Simulation summary

TM gives neutral V_Al (site 3 of 3) in Zr2NiAl8 (P4/mmm, #123) (simulation box of 44 atoms) a density of states within about 0.4 eV of the Fermi level of 0.374 states/eV per atom.
r2SCAN predicts that Mo_Ga in wurtzite gallium monoarsenide (1 out of 18) has a net spin moment of the cell of 1 μB and a largest spin moment on one atom of 0.764 μB.
r2SCAN gives Pd_Ir in IrCo5Al2 (Amm2, #38) (1 out of 4) (remark: doubtful: the cells may differ in a second way, such as a distortion that only some of them made, so their differences needn't come from the stated change) a density of states within about 0.4 eV of the Fermi level of 0.852 states/eV per atom, a spin polarisation near the Fermi level of -67.29 %, a net spin moment of the cell of 32.91 μB and a largest spin moment on one atom of 1.837 μB.
r2SCAN predicts that a (11-20) slab of ordered Mg0.4Cd0.6Te (R3m, #160) (slab thickness = 4.6 Å) has an electron affinity of 3.12 eV.
OFR2 predicts that GaNbO4 (gallium orthoniobate) (P2/c, #13) (remark: doubtful) has a hole mass (harmonic mean over directions) of 2.117 m_e.
rev-vdW-DF2 gives In2AlGa3Te5Se (Cm) a hole mass (harmonic mean over directions) of 0.278 m_e and an energy of mixing from In2Ga4Te5Se and In2Al4Te5Se in the Cm structure of 0.362 meV/atom.
r2SCAN+rVV10 gives YMn3Al2Ga2O12 (C2/m) (remark: not the ground state) a volume of 9.5 Å³ per atom.
r2SCAN predicts that Hf6RuGa2 (P-62m, #189) has a lattice constant a of 7.832 Å and a lattice constant c of 3.316 Å.
evGW0@r2SCAN gives Te_I (4-fold site) in RbMnI3 (P-1, #2) (1 out of 18) a calculated gap between filled and empty levels of 2.761 eV.
MACE-MPA-0 (machine-learned potential) gives Pb2SnSTeSe (Cmcm, #63) (remark: doubtful: the cell and its end members may not have kept one structure) an energy of mixing from Pb2SnSSe2 and Pb2SnSTe2 in the I4/mmm structure of 13.57 meV/atom.
HSE06 predicts that CaCuIn2 (Cmcm, #63) (remark: doubtful: it includes the strain energy of another functional's geometry) has an energy of formation of -0.36 eV per atom.
r2SCAN gives Hf2Zr3C2N3 (I4/mmm, #139) a volume of 12.2 Å³ per atom.
HISS+SOC gives a (11-20) slab of Ca2AuO2Br (R-3m, #166) (slab thickness = 3.8 Å) a calculated smallest direct gap of 3.763 eV.
HSE06 predicts that CdZn2S3 (P31m, #157) has a volume of 21.7 Å³ per atom.
AM05 predicts that Si substituting for As (site 4 of 4) in In6AlP3As4 (Cm) (1 in 12) has a density of states within about 0.4 eV of the Fermi level of 0.431 states/eV per atom.
r2SCAN gives a (1 0 0) slab of VCo3Ni4 (I4/mmm, #139) (slab thickness = 8.6 Å) (remark: doubtful) a surface energy of 2.56 J/m².